Computed values

* antiperovskite Mn3ZnC (#221), spin-unpolarized: LAK (remark: doubtful: it includes the strain energy of another functional's geometry) ΔE vs. FM start 1164 meV per Mn atom
* L12 MnPt3 (#221), (110)-layered antiferromagnetic order: PBE (remark: doubtful: it includes the strain energy of another functional's geometry) ΔE vs. FM start 23.85 meV per Mn atom